Simulation summary

Crystal & System & Functional & Remark & ¹⁷O NMR quadrupolar coupling parameter C_Q [MHz] \\
\hline
amorphous InGaZnO4 with a low mass density of 5.24 g cm⁻³ & O atom (bonded to 2 In and 1 Zn at 1.93 to 2.15 Å), no defects, quench #3 & r2SCAN with semicore states & such values missed their lab check; a learned potential made the glass & 4.56 \\